According to DFT-r2SCAN, an O atom (bonded to 1 Ga and 3 Zn; to 1 Ga and 2 Zn without the defect; 3.55 Å from the defect) at an O vacancy holding one H (charge +1; as H on metal; the missing O was bonded to 1 Ga and 2 Zn; nearest metals Ga at 1.7 Å, Zn at 1.8 Å, Zn at 2.4 Å, Zn at 3.3 Å and Zn at 3.4 Å) in amorphous InGaZnO4 of low density (5.53 g/cm³) (remark: such values missed their lab check; a learned potential made the glass) has a ¹⁷O NMR quadrupolar coupling parameter C_Q of 4.23 MHz and an asymmetry parameter η of the electric field gradient tensor of 0.46.
According to HSE06 on r²SCAN geometries, an O atom (bonded to 4 In; 3.66 Å from the defect) at an O vacancy (charge 0; the missing O was bonded to 2 In, 1 Ga and 1 Zn; nearest metals Zn at 1.5 Å, In at 1.9 Å, Ga at 2.5 Å, In at 2.6 Å and Zn at 3.1 Å) in a-InGaZnO (In:Ga:Zn = 2:1:2) (remark: such values missed their lab check; a learned potential made the glass) has a ¹⁷O NMR quadrupolar coupling parameter C_Q of 1.95 MHz.
According to LAK on r²SCAN geometries, an O atom (neighbours Ga at 1.86 Å (which has 4 O), Ga at 2.04 Å (4 O), Zn at 2.13 Å (4 O), In at 2.20 Å (6 O); 2.71 Å from the defect) at an O vacancy holding two H (charge 0; as two H on metals; the missing O was bonded to 1 In and 2 Ga; nearest metals Ga at 1.8 Å, In at 2.1 Å, Ga at 2.5 Å, Zn at 3.3 Å and Ga at 3.4 Å) in a-InGaZnO (In:Ga:Zn = 2:3:1) (remark: such values missed their lab check; a learned potential made the glass) has a ¹⁷O NMR quadrupolar coupling parameter C_Q of -2.76 MHz and an asymmetry parameter η of the electric field gradient tensor of 0.43.
At the LAK on r²SCAN geometries level, an O atom (bonded to 1 In and 2 Ga at 1.84 to 2.29 Å) in In-Ga-O in the amorphous phase (In:Ga at. ratio 3:1) (defect-free, melt-quenched sample 4) (remark: such values missed their lab check; a learned potential made the glass) shows a ¹⁷O NMR quadrupolar coupling parameter C_Q of 5.37 MHz.
According to HSE06 on r²SCAN geometries, an O atom (bonded to 1 In and 2 Ga at 1.83 to 2.13 Å) in amorphous In-Ga-Zn oxide (In:Ga:Zn = 1:3:6) (defect-free, quenched sample 2) (remark: such values missed their lab check; a learned potential made the glass) has a ¹⁷O NMR quadrupolar coupling parameter C_Q of 4.84 MHz.
According to LAK on r²SCAN geometries, an O atom (bonded to 3 Ga; 3.58 Å from the defect) at interstitial H (charge +1; as a hydroxyl; nearest metals Ga at 2.3 Å, Ga at 2.4 Å, Ga at 2.5 Å, Ga at 2.5 Å and Ga at 3.1 Å) in Ga-Zn-O in the amorphous phase (Ga:Zn at. ratio 5:1) (remark: such values missed their lab check; a learned potential made the glass) has a ¹⁷O NMR quadrupolar coupling parameter C_Q of 4.75 MHz.
According to LAK on r²SCAN geometries, an O atom (bonded to 2 In and 2 Ga at 1.95 to 2.28 Å) in In-Ga-O in the amorphous phase (In:Ga at. ratio 1:5) (defect-free, melt-quenched sample 1) (remark: such values missed their lab check; a learned potential made the glass; the sign means little, as η is near 1) has a ¹⁷O NMR quadrupolar coupling parameter C_Q of 1.76 MHz.
According to DFT-r2SCAN, an O atom (bonded to 4 In; 3.89 Å from the defect) at interstitial H (charge +1; as a hydroxyl; nearest metals In at 2.6 Å, In at 2.6 Å, In at 2.7 Å, In at 3.1 Å and In at 3.3 Å) in amorphous In$_{2}$O$_{3}$ (remark: such values missed their lab check; a learned potential made the glass) has a ¹⁷O NMR quadrupolar coupling parameter C_Q of -1.94 MHz and an asymmetry parameter η of the electric field gradient tensor of 0.85.
According to LAK on r²SCAN geometries, an O atom (bonded to 1 In, 1 Ga and 2 Zn; 3.64 Å from the defect) at interstitial H (charge -1; as H on metal; nearest metals Zn at 1.6 Å, Ga at 1.8 Å, Zn at 2.8 Å, Zn at 2.9 Å and Ga at 2.9 Å) in a-InGaZnO (In:Ga:Zn = 1:3:2) (remark: such values missed their lab check; a learned potential made the glass; usually not the lowest form at this charge) has a ¹⁷O NMR quadrupolar coupling parameter C_Q of -3.79 MHz.
According to DFT-r2SCAN, an O atom (bonded to 4 In; 2.29 Å from the defect) at an O vacancy (charge +2; the missing O was bonded to 3 In and 1 Zn; nearest metals Zn at 1.9 Å, In at 2.3 Å, In at 2.4 Å, In at 2.6 Å and In at 3.4 Å) in amorphous In-Ga-Zn oxide (In:Ga:Zn = 3:1:2) (remark: such values missed their lab check; a learned potential made the glass; includes a lasting rearrangement of the glass) has a ¹⁷O NMR quadrupolar coupling parameter C_Q of 0.91 MHz and an asymmetry parameter η of the electric field gradient tensor of 0.11.
According to DFT-r2SCAN, an O atom (bonded to 2 Ga and 1 Zn at 1.86 to 2.01 Å) (the higher in coupling of 2 such) in a-InGaZnO (In:Ga:Zn = 2:2:1) (defect-free, melt-quenched sample 1) (remark: such values missed their lab check; a learned potential made the glass) has a ¹⁷O NMR quadrupolar coupling parameter C_Q of 6.11 MHz and an asymmetry parameter η of the electric field gradient tensor of 0.74.
At the r²SCAN with semicore states level, an O atom (bonded to 1 In and 2 Ga at 1.84 to 2.19 Å) in In-Ga-O in the amorphous phase (In:Ga at. ratio 1:1) (defect-free, melt-quenched sample 3) (remark: such values missed their lab check; a learned potential made the glass) shows a ¹⁷O NMR quadrupolar coupling parameter C_Q of 5.02 MHz.
According to r²SCAN with semicore states, an O atom (bonded to 1 In and 2 Ga at 1.89 to 2.09 Å) in amorphous In-Ga-Zn oxide (In:Ga:Zn = 2:1:1) (defect-free, quenched sample 3) (remark: such values missed their lab check; a learned potential made the glass) has a ¹⁷O NMR quadrupolar coupling parameter C_Q of 4.31 MHz.
At the LAK on r²SCAN geometries level, an O atom (bonded to 3 In and 1 Zn; 2.87 Å from the defect) at an O vacancy holding one H (charge +1; as H on metal; the missing O was bonded to 2 In and 2 Zn; nearest metals Zn at 1.9 Å, In at 2.1 Å, In at 2.3 Å, Zn at 2.9 Å and Zn at 3.5 Å) in In-Zn-O in the amorphous phase (In:Zn at. ratio 1:2) (remark: such values missed their lab check; a learned potential made the glass; the sign means little, as η is near 1) shows a ¹⁷O NMR quadrupolar coupling parameter C_Q of 2.23 MHz.
At the HSE06 on r²SCAN geometries level, an O atom (bonded to 2 In and 1 Zn; 3.24 Å from the defect) at an O vacancy holding one H (charge -1; as H on metal; the missing O was bonded to 3 In; nearest metals In at 1.8 Å, In at 2.0 Å, In at 2.5 Å, Zn at 2.6 Å and In at 3.6 Å) in a-InGaZnO (In:Ga:Zn = 3:1:1) (remark: such values missed their lab check; a learned potential made the glass; metals trap two of the electrons, and in HSE06 such forms are almost never as stable as charge +1) shows a ¹⁷O NMR quadrupolar coupling parameter C_Q of -5.19 MHz.
At the HSE06 on r²SCAN geometries level, an O atom (bonded to 4 Zn at 1.94 to 2.22 Å) in In-Zn-O in the amorphous phase (In:Zn at. ratio 1:3) (defect-free, melt-quenched sample 4) (remark: such values missed their lab check; a learned potential made the glass) shows a ¹⁷O NMR quadrupolar coupling parameter C_Q of 2.82 MHz.